{"compound": "MoO2ClF···TiCl3F product complex formed by gas-phase ligand exchange between MoO2F2 and TiCl4", "system": "singlet state", "method": "ωB97X-D3(BJ)", "Mo-F distance (bond that the reaction breaks) [Å]": 2.03, "Mo-F Mayer bond order (bond that the reaction breaks)": 0.45, "Ti-Cl distance (bond that the reaction breaks) [Å]": 4.53, "Ti-Cl Mayer bond order (bond that the reaction breaks)": 0.00, "Mo-Cl distance (bond that the reaction forms) [Å]": 2.25, "Mo-Cl Mayer bond order (bond that the reaction forms)": 1.10}
{"compound": "gas-phase reaction MoOCl2F2 + HF → MoOClF3 + HCl", "method": "ωB97X-D3(BJ)", "Mo-F distance (new bond in the first product) [Å]": 1.84, "Mo-F Mayer bond order (new bond in the first product)": 0.91, "Hirshfeld charge on the Mo in the first product [e]": 1.05, "H-Cl distance (new bond in the second product) [Å]": 1.28, "H-Cl Mayer bond order (new bond in the second product)": 0.99}